Simulation summary

Zr2S3Te in P3m1 by DFT (LDA) => DOS within ~0.2 eV of EF 0.276 states/eV per atom, G_Hill 19.10 GPa, E_VRH 49.05 GPa, elastic tensor component C11 111.5 GPa, elastic tensor component C12 25.12 GPa, elastic tensor component C13 15.62 GPa
MoRhCu in Imm2 by DFT-HSE06 => bulk modulus 253 GPa
RaMg2SeS2 in Immm by TASK => calculated Eg (direct) 3.893 eV
HfNi2Si2 in I4/mmm, at 20 gigapascals by r²SCAN+rVV10 => DOS within ~0.2 eV of EF 0.495 states/eV per atom
hR24-tungsten triboride in R-3m by DFT-PBEsol => enthalpy of formation -0.33 eV/atom
CrHfAs2 in P-3m1, (0001) in-plane biaxial strain of -1% by HSEsol => magnetic moment per atom 0.00 μB/atom
Cr3SnGe2 in P6/mmm by optB86b-vdW => DOS within ~0.2 eV of EF 0.920 states/eV per atom
MnCo2Pd in P4mm, at 9 gigapascals by DFT-PBEsol => mean atomic volume 11.7 Å^3/atom
NaGaGeSeS3 in P1 by DFT (LDA) => calculated bandgap energy 2.39 eV
ScGaAlN3 in I4mm by DFT-r2SCAN (remark: without LO-TO splitting) => ω_max(Γ) 743 1/cm
FrLuSe2 in P6_3/mmc by DFT-PBEsol => elastic tensor component C33 84.35 GPa, elastic tensor component C44 24.32 GPa, Poisson's ratio νH in the Hill approximation 0.250, longitudinal wave velocity of the polycrystalline aggregate 3.097 km s⁻¹, polycrystalline shear wave velocity 1.789 km s⁻¹, Debye temperature ΘD from the average sound velocity 188.8 K
In2Ga3BAs6 in Pmm2 by DFT-HSE06 => calculated Eg (direct) 0.722 eV, hole effective mass mh* harmonically averaged over directions 0.137 m_e
KLu2NbO6 in C2/m by MACE-MPA-0 (machine-learned potential) => enthalpy of formation -3.18 eV/atom
SrAl4S7 in C2/c by DFT-r2SCAN (remark: doubtful) => hole effective mass mh* harmonically averaged over directions 1.032 m_e
Ta3Se in Pm-3n by DFT-HSE06 => DOS within ~0.4 eV of EF 0.398 states/eV per atom
Ta10MoW in C2/m, (001) in-plane biaxial strain of -0.75% by DFT-HSE06 => DOS within ~0.4 eV of EF 0.899 states/eV per atom, strain energy 1.697 meV per atom, average in-plane stress (tensile positive) -2.118 GPa